Computed values

A (100) film of TiMo2Al2 (about 10 Å thick (on the ordered crystal's own axes), with Co for the outermost Al) was studied in PBEsol, where its net moment equals 0.19 μB/atom.
Within vdW-DF-C09, the (101) surface plane of CaLaCo₄P₄ (calcium lanthanum cobalt phosphide) [P4/mmm, no. 123] (7.1 Å thick film) is found to have a net moment of 0.00 μB/atom.
Within r2SCAN+D3(BJ)-ATM, a (101)-oriented intermetallic Mg₂TiAu₃ surface [P4/mmm, no. 123] (6.0 Å thick film) is found to have a net moment of 0.20 μB/atom.
A (110) film of intermetallic Co₄Ni (roughly 8 Å in thickness, a {210} face of the cubic parent, outermost cobalt substituted with ruthenium) was studied in mBEEF, where its net moment equals 1.65 μB/atom.
Within PBEsol+SOC, a (110)-oriented intermetallic UCo surface [I2₁3, no. 199] (8.8 Å thick film) (remark: doubtful) is found to have a net moment of 0.16 μB/atom.
Within EV93, Fe2Co3PtNi2 [Cmmm] is found to have a net moment of 1.56 μB/atom.
Ti2Mn3Te4 [Cm] was studied in PBEsol (remark: doubtful), where its net moment equals 0.86 μB/atom.
Within PBEsol, intermetallic FePdMnNi [C2/m, no. 12] (remark: doubtful) is found to have a net moment of 0.77 μB/atom.
The (010) surface plane of TiTa₂Se₄ (titanium tantalum selenide) [C2/m, no. 12] (8.5 Å thick film) was studied in PBEsol, where its net moment equals 0.14 μB/atom.
Within HISS, the (100) surface plane of SrCuNiF₆ (strontium copper nickel fluoride) [C2, no. 5] (10.8 Å thick film) is found to have a net moment of 0.33 μB/atom.
Within r2SCAN, intermetallic UFeGa [P6̄2m, no. 189] (remark: doubtful) is found to have a net moment of 0.17 μB/atom.
a (101̄0)-oriented intermetallic Sc₂Co₃Al surface [P6₃/mmc, no. 194] (8.7 Å thick film) was studied in PBEsol (remark: doubtful: the cells may be in different spin or electronic states, so their differences needn't come from the stated change), where its net moment equals 0.08 μB/atom.